- SiMe3(NHSiMe3) adsorbed on bare α-quartz SiO2(0001), closed by siloxane bridges, coverage 0.70 per nm², intact: r²SCAN+rVV10 adsorbate charge state from Bader charge analysis (net charge, electron gain negative) 0.02 e, vacuum level shift upon adsorption 0.08 eV
- non-crystalline In–Ga–Zn oxide with [In]:[Ga]:[Zn] = 1:4:1, Zn atom (bonded to 5 O at 1.99 to 2.32 Å), defect-free, quenched sample 1: HSE06 on r²SCAN geometries (remark: such values missed their lab check; a learned potential made the glass) ⁶⁷Zn quadrupolar coupling constant C_Q -12.1 MHz
- silicon, As at a substitutional site next to interstitial C (As_Si–C_i), net spin 1 μB at charge 0 and 0 μB at charge -1: HISS (remark: it has rearranged away from the named sites; such values missed their lab check) Franck–Condon shift dFC in charge state 0, from the geometry of charge state -1 0.12 eV, SHR in charge state 0, from the geometry of charge state -1 3.6, effective phonon energy ħΩ in charge state 0, along the 0/-1 configuration coordinate 34 meV, Franck–Condon shift dFC in charge state -1, from the geometry of charge state 0 0.12 eV, SHR in charge state -1, from the geometry of charge state 0 3.4, effective phonon energy ħΩ in charge state -1, along the 0/-1 configuration coordinate 36 meV
- acid hydrolysis of the Si–O bond in the SiO2 cluster model Si(OH)F2-OSiH3 by aqueous H3O⁺, 3 further explicit waters, etchant at 1 mol/L, associative path: ωB97M-V/SMD//B3LYP-D4 (remark: this method missed its lab check; probably too high, as the hydronium must stay beside the bond) relative Gibbs energy of the pre-reactive complex (25 °C, separated reactants as zero) 36.1 kJ mol⁻¹, ΔG of TS1 for Si-O bond formation at 25 °C with respect to the separate reactants 57.5 kJ mol⁻¹, relative free energy ΔG of the adduct IM1 at 25 °C (separated reactants taken as zero) 51.3 kJ mol⁻¹, G(TS2) − G(separated reactants) for H transfer at 25 °C 73.8 kJ mol⁻¹, ΔG of the second intermediate vs. separated reactants (adduct, 25 °C) 70.8 kJ mol⁻¹, Gibbs energy of the third reaction intermediate (adduct) minus the summed Gibbs energies of the individual reactants at 25 °C 68.2 kJ mol⁻¹
- the reaction MoOCl* → MoO* + Cl* on Si-terminated hexagonal MoSi2(10-11): r²SCAN+rVV10//rev-vdW-DF2 (remark: the same calculation in rev-vdW-DF2 missed its lab check) activation energy from the adsorbed reactant 0.91 eV
- pair of neutral Te and Os atoms in vacuum, lowest electronic state found, relative to the separate atoms: scalar-relativistic ωB97M-V (remark: not checked against measurements; lacks spin-orbit coupling, which matters here) pair potential V(r) at r = 2 Å 0.157 eV, pair potential V(r) at r = 2.2 Å -2.280 eV
- Al adatom on RhAl(111) (CsCl prototype, Al-terminated), ideal cut, lowest-energy termination: PBEsol (remark: the same calculation in r2SCAN missed its lab check on pure metals' adatoms; this ideal face wouldn't be stable in equilibrium) migration barrier 0.93 eV
- non-crystalline In–Ga–Zn oxide with [In]:[Ga]:[Zn] = 3:1:2, O atom (neighbours Zn at 1.99 Å (which has 4 O), In at 2.03 Å (4 O), In at 2.33 Å (4 O), In at 2.38 Å (6 O); 3.02 Å from the defect) at an O vacancy (charge +1; the missing O was bonded to 3 In; nearest metals In at 2.1 Å, In at 2.3 Å, In at 3.0 Å, Zn at 3.4 Å and Zn at 3.4 Å): LAK on r²SCAN geometries (remark: a learned potential made the glass; it may ionize in a larger cell; this form is never the stable one in HSE06) s-like net spin within the atom's PAW radius 0.010 electrons, np↑ − np↓ within the atomic PAW sphere 0.092 electrons
- gas-phase reaction WOI → WI + O: r²SCAN+rVV10//PBE0-D3(BJ) (remark: not checked against measurements) ΔH_rxn at 298 K 726.5 kJ mol⁻¹
- reduced-density amorphous InGaZnO4 (ρ = 4.75 g cm⁻³), mean spectrum of 32 random O atoms, defect-free, 1 eV broadening, energy scale calibrated to ZnO's measured peak: r²SCAN with half a core hole (remark: such values missed their lab check; a learned potential made the glass) O K-edge XANES onset energy at σ = 0.25 Mb 531.73 eV, O K-edge XAS centroid (528–548 eV) 538.82 eV, E_peak of the O K-edge absorption (single peak) 536.7 eV
- (10-10)-oriented 180° domain wall in AlP with the wurtzite structure, the zigzag inversion boundary IDB*, at -3% biaxial strain across the polar axis: LDA on r²SCAN+rVV10 geometries (remark: not checked against measurements) domain-wall energy 251 mJ/m², energy barrier for domain-wall motion by one step, per unit area 516.7 mJ/m²
- one Ga atom on free-standing monolayer 1H-MoS2 with a vacancy of one Mo and all its six S neighbours: rev-vdW-DF2 on r²SCAN+rVV10 geometries (remark: the same calculation in r2SCAN+rVV10 missed its lab check; the empty opening is metastable) E_sheet + E_free atom − E_sheet+atom at the most stable site 6.03 eV, energy of the lowest-energy site referenced to the adatom on the pristine sheet -4.72 eV
- a proton bound to O at the 180° domain wall on (11-20) in R3c LiTaO3, the Y wall, charge +1, defect at (0.25, 0.625, 0.875) of the non-polar parent's rhombohedral cell, one defect per 81 Å² of wall: PBEsol on r²SCAN+rVV10 geometries (remark: not checked against measurements) domain-wall propagation barrier in the absence of the defect, at equal wall area 0.105 eV
- rocksalt MgO with 1 Mg replaced by Sr in a supercell of 16 formula units, stress-free, space group Im-3m, pseudocubic axes a ≤ b ≤ c: PBEsol on r²SCAN+rVV10 geometries (remark: this method missed its lab check) optical relative permittivity parallel to a 3.29, bb component of the electronic dielectric tensor 3.29, optical permittivity ε∞ along c 3.29
- missing O atom with 2 F atoms added, near the boundary of amorphous Al2O3 on amorphous InGaZn4O7, 6.4 Å into the amorphous InGaZn4O7 from interface 1: HSE06 (remark: one site in one model) total spin magnetisation in charge state 0 0.00 Bohr magnetons
- orthorhombic nickel monosilicide [Pnma], self-supporting film (orientation (010), thickness 1.34 nm), 8 atomic layers, 300 K, current along [001]: RPBE on rescaled r²SCAN geometries (remark: not checked against measurements) ballistic Landauer conductance per unit width at μ − EF = -0.2 eV 6.55 G₀/nm, ballistic Landauer conductance per unit width at μ − EF = -0.1 eV 7.52 G₀/nm, ballistic Landauer conductance per unit width at μ − EF = +0.1 eV 7.66 G₀/nm, ballistic Landauer conductance per unit width at μ − EF = +0.2 eV 7.33 G₀/nm